DFT results

We ran r2SCAN+rVV10 on hexagonal La3AgSiSe7 [P63, hexagonal] and found that its theoretical density is 5.95 g/cm^3, its energy above the lowest-energy combination of other phases is -46 meV atom⁻¹ and its E_coh is 4.98 eV atom⁻¹. We ran r2SCAN meta-GGA on orthorhombic ScTi2O5 [Cmcm, orthorhombic] and found that its theoretical density is 3.80 g/cm^3, its energy above the lowest-energy combination of other phases is 0 meV atom⁻¹ and its E_coh is 6.90 eV atom⁻¹. We ran r2SCAN meta-GGA on orthorhombic Na3La2(BO3)3 [Amm2, orthorhombic] and found that its theoretical density is 4.09 g/cm^3 and its E_coh is 6.11 eV atom⁻¹. We ran r2SCAN+rVV10 on tetragonal Ag2PbMgS4 [I-4, tetragonal] and found that its theoretical density is 4.92 g/cm^3, its energy above the lowest-energy combination of other phases is 130 meV atom⁻¹ and its E_coh is 3.46 eV atom⁻¹. We ran r2SCAN+rVV10 on Y2GaTe [Cmcm] and found that its theoretical density is 5.94 g/cm^3, its energy above the lowest-energy combination of other phases is 3 meV atom⁻¹, its E_coh is 4.76 eV atom⁻¹ and its electronic DOS g(EF) is 0.59 per eV per atom. When triclinic Nd5NSe4 [P-1, triclinic] is calculated with r2SCAN meta-GGA, the theoretical density is 7.07 g/cm^3, the energy above the lowest-energy combination of other phases is 26 meV atom⁻¹ and the electronic DOS g(EF) is 0.41 per eV per atom. We ran revTPSS on orthorhombic BiCuS [Pnma, orthorhombic] and found that its theoretical density is 7.85 g/cm^3 and its electronic DOS g(EF) is 0.34 per eV per atom. When orthorhombic LuVO3 [Pnma, orthorhombic] is calculated with r2SCAN meta-GGA, the theoretical density is 8.32 g/cm^3, the energy above the lowest-energy combination of other phases is -16 meV atom⁻¹ and the E_coh is 6.74 eV atom⁻¹. When triclinic CuInAsO3I [P-1, triclinic] is calculated with r2SCAN+rVV10, the theoretical density is 5.44 g/cm^3, the energy above the lowest-energy combination of other phases is 39 meV atom⁻¹ and the E_coh is 4.00 eV atom⁻¹. We ran GGA-PBEsol on orthorhombic Ca7Al4Ge6 [Cmmm, orthorhombic] and found that its theoretical density is 3.42 g/cm^3 and its electronic DOS g(EF) is 0.34 per eV per atom. We ran r2SCAN+rVV10 on hexagonal cesium platinide [P63/mmc, hexagonal] and found that its theoretical density is 7.08 g/cm^3 and its E_coh is 2.65 eV atom⁻¹. We ran r2SCAN meta-GGA on orthorhombic Nd6GeV5O24 [Imm2, orthorhombic] and found that its theoretical density is 4.99 g/cm^3 and its energy above the lowest-energy combination of other phases is 41 meV atom⁻¹. When β-thallium indium disulfide is calculated with r2SCAN+rVV10, the theoretical density is 5.90 g/cm^3, the energy above the lowest-energy combination of other phases is 35 meV atom⁻¹ and the E_coh is 3.47 eV atom⁻¹. We ran r2SCAN meta-GGA on orthorhombic Y3Sc7O14 [Amm2, orthorhombic] and found that its theoretical density is 4.79 g/cm^3, its energy above the lowest-energy combination of other phases is 37 meV atom⁻¹, its E_coh is 7.07 eV atom⁻¹ and its electronic DOS g(EF) is 0.11 per eV per atom. We ran r2SCAN+rVV10 on orthorhombic CsMn2Se3 [Cmcm, orthorhombic] and found that its theoretical density is 4.65 g/cm^3, its energy above the lowest-energy combination of other phases is 95 meV atom⁻¹, its E_coh is 3.64 eV atom⁻¹ and its electronic DOS g(EF) is 0.13 per eV per atom. When orthorhombic CsCoSiO4 [Pna21, orthorhombic] is calculated with r2SCAN+U, the theoretical density is 3.96 g/cm^3 and the energy above the lowest-energy combination of other phases is 38 meV atom⁻¹. When Ru2PdPt [P2/m] is calculated with r2SCAN meta-GGA, the theoretical density is 14.61 g/cm^3, the E_coh is 5.58 eV atom⁻¹ and the electronic DOS g(EF) is 0.89 per eV per atom. We ran r2SCAN meta-GGA on tetragonal LaTiN2 [P4/nmm, tetragonal] and found that its theoretical density is 6.21 g/cm^3, its energy above the lowest-energy combination of other phases is 56 meV atom⁻¹, its E_coh is 6.23 eV atom⁻¹ and its electronic DOS g(EF) is 0.33 per eV per atom. We ran vdW-DF3-opt2 on CaSbS2F [P4/nmm] and found that its theoretical density is 4.01 g/cm^3, its energy above the lowest-energy combination of other phases is 13 meV atom⁻¹ and its electronic DOS g(EF) is 0.01 per eV per atom. We ran r2SCAN meta-GGA on SrHfN2 [P4/nmm] and found that its theoretical density is 7.33 g/cm^3, its energy above the lowest-energy combination of other phases is -93 meV atom⁻¹ and its E_coh is 6.05 eV atom⁻¹. In experiments on Zr2AlC (P63/mmc), the density is 5.3 g/cm³ (theoretical density from lattice parameters). We ran r2SCAN meta-GGA on Zr2AlC MAX phase and found that its theoretical density is 5.29 g/cm^3, its energy above the lowest-energy combination of other phases is 47 meV atom⁻¹, its E_coh is 6.39 eV atom⁻¹ and its electronic DOS g(EF) is 0.29 per eV per atom. When CaHfN2 [R-3m] is calculated with r2SCAN meta-GGA, the theoretical density is 7.89 g/cm^3, the energy above the lowest-energy combination of other phases is -187 meV atom⁻¹ and the E_coh is 6.35 eV atom⁻¹. When monoclinic W10Sb3Se17 [Pm, monoclinic] is calculated with r2SCAN+rVV10, the theoretical density is 9.26 g/cm^3, the energy above the lowest-energy combination of other phases is 116 meV atom⁻¹, the E_coh is 5.02 eV atom⁻¹ and the electronic DOS g(EF) is 0.10 per eV per atom. When tetragonal Ti4VAl10Ge5 [I4/m, tetragonal] is calculated with r2SCAN meta-GGA, the theoretical density is 4.74 g/cm^3, the energy above the lowest-energy combination of other phases is 50 meV atom⁻¹, the E_coh is 4.27 eV atom⁻¹ and the electronic DOS g(EF) is 0.34 per eV per atom.